## LiAg [P4/mmm]
PBE+D3(BJ) results
density of states within about 0.4 eV of the Fermi level: 0.302 states/eV per atom

## TiTaNbC3 [P3m1]
DFT-PBE results
lattice constant a: 3.140 Å
lattice constant c: 7.669 Å

## rhombohedral ordered In$_{0.5}$Ga$_{1.5}$O$_3$ [No. 146]
HSE06+D3(BJ)-ATM results
calculated band gap: 3.88 eV
measured: In0.5Ga1.5O3 (alloy): band gap 4.55 eV (film)

## orthorhombic TaTiSi$_4$ [No. 38], neutral silicon vacancy (VSi) (site 3 of 4), 30-site supercell
DFT-r2SCAN results
mean outward shift of the defect site's first shell of neighbours: -0.023 Å
largest shift of a host atom: 0.134 Å

## ordered In$_{0.5}$Ga$_{0.5}$O, indium-site cadmium (CdIn) in a sheet, 25% Cd doping
PBEsol+D3(BJ) results
remark: doubtful
work function: 4.23 eV

## MnP-type chromium monoarsenide(010) slab, thickness t = 5.4 Å
DFT-PBE results
mean distance to the nearest neighbour: 2.450 Å
distance between the film's outermost nuclei: 3.681 Å
shortest distance between two atoms: 2.449 Å

## monoclinic ordered ThNBr$_{0.5}$Cl$_{0.5}$ [No. 11], bromine-site tellurium (TeBr), substituted fraction x = 1/4
DFT-PBEsol results
net spin moment of the cell: 0.913 μB
largest spin moment on one atom: 0.276 μB

## Si2GeO6 [C222]
DFT-HSE06 results
calculated band gap: 6.65 eV

## cubic CuHf(110) slab [No. 221], thickness t = 6.8 Å
PET-MAD-S 1.6 (machine-learned potential) results
surface energy: 1.91 J/m²

## orthorhombic Hg$_2$CdTe$_3$(010) slab [No. 44], thickness t = 13.8 Å
HSE06+D3(BJ) results
calculated band gap: 1.26 eV

## SnNiAu, (001)-cut slab, around 12 angstroms thick, outermost tin swapped out for lead
DFT-PBEsol results
mean distance to the nearest neighbour: 2.665 Å
height between the outermost atoms: 10.65 Å
distance from a replaced site to the nearest atom of the rest of the film: 2.915 Å

## hexagonal MoSeTe [No. 187], molybdenum-site antimony (SbMo) (next to 6 Se), substituted fraction x = 1/8
rev-vdW-DF2 results
substitution energy: 3.38 eV